Calculated properties

compound & case & theory & remark & energy of the conduction valley at 0.33 of the way from Γ to Z relative to the band edge in the undoped host [eV] & change in the conduction valley energy at 0.33 of the Γ→Z path relative to the band edge due to doping [eV] \\
\hline
Si$_3$Ge in the P-4m2 structure with 0.521% substitution of Si by Sb (1.9×10²⁰ cm⁻³) & ordered alloy, neutral dopants (periodic supercell), site neighbored by 2 Si and 2 Ge, pristine r2SCAN lattice, site symmetry mm2, spin-orbit coupling excluded & LAK on r2SCAN geometries & not checked against measurements; another form is close in energy, and other methods may prefer it & 0.156 & 0.000 \\
Si$_3$Ge in the P-4m2 structure with 1.04% substitution of Si by Sn (3.8×10²⁰ cm⁻³) & ordered alloy, neutral dopants (periodic supercell), site neighbored by 2 Si and 2 Ge, pristine r2SCAN lattice, site symmetry mm2, spin-orbit coupling excluded & r2SCAN & not checked against measurements; another form is close in energy, and other methods may prefer it & 0.189 & 0.001 \\
Si$_3$Ge in the P-4m2 structure with 6.25% substitution of Ge by Mg (7.5×10²⁰ cm⁻³) & periodically doped ordered alloy, neutral impurities, r2SCAN cell parameters from before doping, excluding SOC & HSE06 on r2SCAN geometries & not checked against measurements; its carriers are neither clearly free nor bound & 0.179 & -0.035 \\